Task: estimate the r²SCAN + spin-orbit coupling result for electrons in half-Heusler LuNiSb [F-43m] (remark: The undoped crystal's own electrons and holes change the coefficient by 10 μV/K or more up to 10¹⁸ per cm³ at 300 K, up to 10¹⁹ at 600 K and up to 10²⁰ at 900 K, and the second set's often at heavier doping and lower temperature too. Those values, of which some even have their sign reversed, hang on the gap, and on giving electrons and holes the same relaxation time. HSE06 gives these bands a gap of 0.31 eV).
Answer: Seebeck coefficient at 600 K (doping 1e+18 per cm³) 38 μV/K, Seebeck coefficient at 600 K (doping 1e+19 per cm³) -178 μV/K, Seebeck coefficient at 600 K (doping 1e+20 per cm³) -280 μV/K and Seebeck coefficient at 600 K (doping 1e+21 per cm³) -107 μV/K

Task: estimate the HSE06 + spin-orbit coupling result for holes in trigonal Al$_{2}$WO$_{6}$ [P$\bar{3}$1m, No. 162].
Answer: Seebeck coefficient at 600 K (doping 1e+18 per cm³) 640 μV/K, Seebeck coefficient at 600 K (doping 1e+19 per cm³) 443 μV/K, Seebeck coefficient at 600 K (doping 1e+20 per cm³) 256 μV/K and Seebeck coefficient at 600 K (doping 1e+21 per cm³) 130 μV/K

Q: What does r²SCAN + spin-orbit coupling give for holes in Li2IrGa [F-43m] (remark: The undoped crystal's own electrons and holes change the coefficient by 10 μV/K or more up to 10²¹ per cm³ at 300 K, up to 10²¹ at 600 K and up to 10²¹ at 900 K, and the second set's often at heavier doping and lower temperature too. Those values, of which some even have their sign reversed, hang on the overlap, and on giving electrons and holes the same relaxation time. HSE06 gives these bands no gap)?
A: The Seebeck coefficient at 600 K (doping 1e+18 per cm³) is -9 μV/K, the Seebeck coefficient at 600 K (doping 1e+19 per cm³) is -9 μV/K, the Seebeck coefficient at 600 K (doping 1e+20 per cm³) is -9 μV/K and the Seebeck coefficient at 600 K (doping 1e+21 per cm³) is -10 μV/K.

Task: estimate the HSE06 + spin-orbit coupling result for holes in monoclinic strontium hexahydroxozincate [P2$_{1}$/c, No. 14].
Answer: Seebeck coefficient at 600 K (doping 1e+18 per cm³) 759 μV/K, Seebeck coefficient at 600 K (doping 1e+19 per cm³) 560 μV/K, Seebeck coefficient at 600 K (doping 1e+20 per cm³) 362 μV/K and Seebeck coefficient at 600 K (doping 1e+21 per cm³) 165 μV/K

Task: estimate the HSE06 + spin-orbit coupling result for holes in rhombohedral CoAuS$_{2}$ [R$\bar{3}$m, No. 166].
Answer: Seebeck coefficient at 600 K (doping 1e+18 per cm³) 535 μV/K, Seebeck coefficient at 600 K (doping 1e+19 per cm³) 340 μV/K, Seebeck coefficient at 600 K (doping 1e+20 per cm³) 172 μV/K and Seebeck coefficient at 600 K (doping 1e+21 per cm³) 70 μV/K

Q: What does r²SCAN + spin-orbit coupling give for holes in hexagonal Nd$_{2}$Zn$_{6}$Ge$_{3}$ [P$\bar{6}$2m, No. 189] (remark: The undoped crystal's own electrons and holes change the coefficient by 10 μV/K or more up to 10²⁰ per cm³ at 300 K, up to 10²¹ at 600 K and up to 10²¹ at 900 K, and the second set's often at heavier doping and lower temperature too. Those values, of which some even have their sign reversed, hang on the overlap, and on giving electrons and holes the same relaxation time. r2SCAN can close a real gap)?
A: The Seebeck coefficient at 600 K (doping 1e+18 per cm³) is -16 μV/K, the Seebeck coefficient at 600 K (doping 1e+19 per cm³) is -16 μV/K, the Seebeck coefficient at 600 K (doping 1e+20 per cm³) is -12 μV/K and the Seebeck coefficient at 600 K (doping 1e+21 per cm³) is 35 μV/K.

Q: What does r²SCAN + spin-orbit coupling give for electron transport in tetragonal potassium uranate [I4/mmm, No. 139] (remark: The undoped crystal's own electrons and holes change the coefficient by 10 μV/K or more up to 10¹⁸ per cm³ at 900 K, and the second set's often at heavier doping and lower temperature too. Those values hang on the gap, and on giving electrons and holes the same relaxation time. r2SCAN usually makes a gap too narrow. HSE06 gives these bands a gap of 3.20 eV; The electrons are so heavy that they may hop rather than move in bands, which the calculation assumes)?
A: The Seebeck coefficient at 600 K (doping 1e+18 per cm³) is -802 μV/K, the Seebeck coefficient at 600 K (doping 1e+19 per cm³) is -603 μV/K, the Seebeck coefficient at 600 K (doping 1e+20 per cm³) is -406 μV/K and the Seebeck coefficient at 600 K (doping 1e+21 per cm³) is -213 μV/K.

Task: estimate the HSE06 + spin-orbit coupling result for electron transport in pyrochlore scandium disilicate [Fd$\bar{3}$m, No. 227].
Answer: Seebeck coefficient at 600 K (doping 1e+18 per cm³) -849 μV/K, Seebeck coefficient at 600 K (doping 1e+19 per cm³) -650 μV/K, Seebeck coefficient at 600 K (doping 1e+20 per cm³) -452 μV/K and Seebeck coefficient at 600 K (doping 1e+21 per cm³) -259 μV/K